{"compound": "PaScBa₂O₆", "space_group": "C2/m", "method": "r2SCAN meta-GGA", "ρ_calc [g cm⁻³]": 6.88, "atomization energy per atom [eV atom⁻¹]": 6.80}
{"compound": "Li2TiTeO6", "space_group": "Pnn2", "method": "r2SCAN meta-GGA", "bulk modulus [GPa]": 112}